1. Cs₄AgAuP₂ (C2/m): HSE06 computed least direct gap 1.45 eV, computed band gap with spin-orbit coupling 1.39 eV, computed least direct gap with spin-orbit coupling 1.42 eV
2. Cu4MnSi2S7 (C2): HSE06 computed least direct gap 2.70 eV
3. Y3Mg2AgAu2In (Amm2): r2SCAN permittivity at 633 nm (ε1) -5.6, permittivity at 633 nm (ε2) 20
4. SrCa₄O₅ (C2/m): r2SCAN mean Bader basin volume (Sr) 16.0 Å³, mean Bader basin volume (Ca) 11.9 Å³, mean Bader basin volume (O) 16.2 Å³
5. YZr3 (P63/mmc): r2SCAN mean Bader charge (Y) 1.13 e, mean Bader charge (Zr) -0.38 e
6. FePtAl₂ (P4/mmm): r2SCAN permittivity at 633 nm (ε1) 5.5, permittivity at 633 nm (ε2) 15
7. Pd₅Sn₂ (Ibam): r2SCAN electrons per atom (filled shells, Pd 4d) 9.4, band centre from the Fermi level (filled shells, Pd 4d) -2.98 eV, electrons per atom (filled shells, Sn 5s) 1.4, band centre from the Fermi level (filled shells, Sn 5s) -8.09 eV, electrons per atom (filled shells, Sn 5p) 2.5, band centre from the Fermi level (filled shells, Sn 5p) -3.92 eV
8. CaBi₂O₅ (Cmcm): r2SCAN reflectance (450 nm) 14 %, reflectance (550 nm) 11 %, reflectance (633 nm) 22 %, reflectance (650 nm) 28 %
9. Li₂MgHfSe₄ (P2/m): r²SCAN shifted to the HSE06 gap refractive index at long wavelengths 2.64, electronic permittivity 6.98, refractive index at 589 nm 2.74, birefringence at long wavelengths 0.227, birefringence at 589 nm 0.388, onset of direct absorption at 1 per μm 1.61 eV
10. NbW (Cmmm): r2SCAN states at the Fermi level per eV per atom of its element (Nb 4d) 0.55, states at the Fermi level per eV per atom of its element (W 5d) 0.43
11. Ni9Ga2Sn (P4/mmm): r2SCAN interband ε2 (3 eV) 8.6, interband ε2 (5 eV) 7.7
12. YMg₄Pd (Pmma): r2SCAN formation energy -0.34 eV per atom
13. Cu2Ag3Au8 (P2/m): r2SCAN interband ε2 (3 eV) 6.8, interband ε2 (5 eV) 4.6
14. Rb₄NaMg₃F₁₂ (Im3̄m): HSE06 computed gap of one spin 9.77 eV
15. MgPdCuGe (F4̄3m): r2SCAN electrons per atom (filled shells, Pd 4d) 9.5, band centre from the Fermi level (filled shells, Pd 4d) -3.62 eV, electrons per atom (filled shells, Cu 3d) 9.8, band centre from the Fermi level (filled shells, Cu 3d) -3.43 eV, electrons per atom (filled shells, Ge 4s) 1.6, band centre from the Fermi level (filled shells, Ge 4s) -9.09 eV
16. Sr₂Pd₃InAs₄ (P4̄m2): r2SCAN formation energy -0.77 eV per atom
17. La₂Zn₂Ge (C2/m): r2SCAN interband ε2 (0.5 eV) 57, interband ε2 (0.75 eV) 51, interband ε2 (1 eV) 40, interband ε2 (1.25 eV) 30, interband ε2 (1.5 eV) 26, interband ε2 (2 eV) 27
18. Rb₇DyFe₆O₂(PO₄)₈ (P1̄): r²SCAN+U shifted to the HSE06 gap refractive index at long wavelengths 1.70, electronic permittivity 2.89, refractive index at 589 nm 1.73, birefringence at long wavelengths 0.040, birefringence at 589 nm 0.051, Abbe number 26
19. iron thioaluminate (I4̄2m): r2SCAN Curie Weiss temperature -73 K
20. MnGe₂ (C2/m): r2SCAN log moment slope with log volume 1.52, hydrostatic bulk modulus 56.0 GPa
21. PdS2O5 (Cmcm): r²SCAN+rVV10 electron mass (along c) 0.99 m_e, electron mass (along b) 2.0 m_e, electron mass (along a) 31 m_e
22. TlNpH₂Cl₈ (P1̄): r²SCAN+rVV10 nearest neighbours (H–Cl) 1.30 Å, nearest neighbours (Np–Cl) 2.49 Å, nearest neighbours (Tl–Cl) 3.47 Å
23. CaNi₂Cu (R3̄m): r2SCAN absorption of a small sphere in water (400 to 700 nm) 19 μm²/μm³, absorption of a small sphere in water (700 to 1350 nm) 4.8 μm²/μm³
24. Mg₄Mo₂O₉ (C2/c): r²SCAN+U mean Bader charge (Mg) 1.76 e, mean Bader charge (Mo) 2.64 e, mean Bader charge (O) -1.37 e